Computed values

## FeB-type TiSi in Pnma, (001) surface, 10.0 Å film
PBE+D2 results
remark: doubtful: it includes the strain energy of another functional's geometry
surface energy: 2.85 J/m²

## MgCd2O3 (11-20) in P3m1, film thickness 3.4 Å
MACE-MPA-0 (machine-learned potential) results
surface energy: 0.64 J/m²

## Ag2Ni3Sn2 (001) in C2/m, film thickness 10.2 Å
DFT-PBE results
surface energy: 0.99 J/m²

## wurtzite HgTe (11-20) in P6_3mc, film thickness 6.9 Å
SevenNet-0 (machine-learned potential) results
surface energy: 0.06 J/m²

## AgTcO4 (001) in I4_1/a, film thickness 8.3 Å
DFT (LDA) results
surface energy: 0.38 J/m²

## bcc Fe (001) in Im-3m, film thickness 14.2 Å
DFT-PBE results
surface energy: 2.58 J/m²
experiment: Fe (Im-3m): mean surface energy 1.95 J/m²

## NiZnAs2Te2 (100) in Pmn2_1, film thickness 8.7 Å
PET-OMat-S (machine-learned potential) results
surface energy: 0.13 J/m²

## MgCdZn2S4 (010) in Cm, film thickness 7.8 Å
DFT-PBEsol results
surface energy: 0.45 J/m²

## TiSi3C4 (11-20) in P3m1, film thickness 4.7 Å
DFT-PBEsol results
surface energy: 2.58 J/m²

## TiNbO4 (100) in Cmmm, film thickness 6.6 Å
DFT-PBEsol results
surface energy: 0.64 J/m²

## HfZrNiP (010) in P2_1/m, film thickness 3.6 Å
DFT-PBE results
surface energy: 2.06 J/m²

## LaPd2Ge2 (100) in I4/mmm, film thickness 4.3 Å
DFT-PBEsol results
surface energy: 1.29 J/m²

## Mg2Zn (10-10) in P-62m, film thickness 18.5 Å
WC results
remark: doubtful: it includes the strain energy of another functional's geometry
surface energy: 0.90 J/m²

## TaW2 (001) in Fmmm, film thickness 13.5 Å
DFT (LDA) results
remark: doubtful: it includes the strain energy of another functional's geometry
surface energy: 3.59 J/m²

## BaSi2 in P6/mmm, (11-20) surface, 4.1 Å film
DFT-PBE results
remark: doubtful: it includes the strain energy of another functional's geometry
surface energy: 0.49 J/m²

## damiaoite (PtIn2), (111) facet, film thickness 14.9 Å
SevenNet-l3i5 (machine-learned potential) results
surface energy: 0.58 J/m²